{"compound": "InSbSe3", "space_group": "R3m", "method": "HSE06", "computed band gap [eV]": 0.93, "experimental value": "InSbSe3 (α, orthorhombic): band gap = 1.1 eV"}
{"compound": "Sc2TaMoC4", "space_group": "Imma", "method": "r2SCAN", "average volume per atom [Å3/atom]": 11.4}
{"compound": "Pd3CuH4", "space_group": "Pm-3m", "method": "r2SCAN", "average volume per atom [Å3/atom]": 8.3}
{"compound": "LiSbTe2", "space_group": "R-3m", "method": "HSE06+D3", "magnetization M [μ_B/atom]": 0.00}
{"compound": "NaAlB2O5", "space_group": "P1", "method": "r²SCAN+rVV10", "remark": "without LO-TO splitting", "ω_max(Γ) [cm⁻¹]": 1420}
{"compound": "SrRh2O4", "space_group": "P2_1/m", "method": "r2SCAN", "average volume per atom [Å3/atom]": 13.4}
{"compound": "NaBi3O4Br2", "space_group": "Amm2", "method": "r2SCAN", "crystal density [g/cm³]": 7.38, "energy above the convex hull of competing phases [meV per atom]": -29, "cohesive energy [eV per atom]": 3.60}
{"compound": "Ca2Ir3Al9", "space_group": "Cmcm", "method": "r2SCAN", "computed band gap [eV]": 0.00}